compound	space group	theory	remark	result
rhombohedral Al2O6TiZn	R3, rhombohedral	LDA+U	-	hole effective mass mh* harmonically averaged over directions 1.841 m₀; Hill-averaged shear modulus GH 108.2 GPa; Young's modulus (Voigt–Reuss–Hill average) 280.4 GPa; elastic constant C11 420.8 GPa; elastic constant C12 189.6 GPa; elastic constant C13 127.1 GPa
tetragonal CdCl3Cs2I	I4mm, tetragonal	TASK	doubtful	hole effective mass mh* harmonically averaged over directions 2.641 m₀